First-principles data

| compound | symmetry | case | method | result |
|---|---|---|---|---|
| monoclinic C8H8CdN4S2 | C2/c | - | r2SCAN+rVV10 | elastic stiffness constant C46 2.1 GPa |
| monoclinic intermetallic La12Ir5Pt2 | C2/m | 193Ir Mössbauer parameters | DFT (r2SCAN) | ⟨δ⟩ relative to Ir metal 3.28 mm/s |
| orthorhombic cesium silver magnesium sulfide CsAgMgS2 | Cmme | - | r2SCAN+rVV10 | shear modulus 12.7 GPa; Young's modulus (Y) 32.7 GPa; Poisson's ratio 0.29; volumetric mass density 4.09 g/cc; hydrostatic bulk modulus 26.1 GPa; universal elastic anisotropy (A_U) 0.29 |
| monoclinic strontium palladium zinc nitride Sr2PdZnN | P2_1/m | - | DFT (r2SCAN) | formation enthalpy -0.60 eV atom⁻¹ |
| monoclinic Ni3PtO8B2 | C2/m | - | r2SCAN+U | E above hull 0.0 meV per atom; volumetric mass density 6.42 g/cc; ΔE_f with SOC -1.696 eV atom⁻¹ |
| CdMnH2Cl8 | C2/m | - | r2SCAN+U+rVV10 | mean atoms-in-molecules (AIM) charge on Cd 1.23 e; mean atoms-in-molecules (AIM) charge on Mn 1.66 e; mean atoms-in-molecules (AIM) charge on H 0.40 e; mean atoms-in-molecules (AIM) charge on Cl -0.46 e |
| monoclinic Tl3Br7Cl | Cm | - | r2SCAN+rVV10 | V/N 32.1 Å3/atom |
| Co2C | Pnnm | - | DFT (r2SCAN) | average on-site plus induced spin moment μ_s per Co 0.64 Bohr magnetons |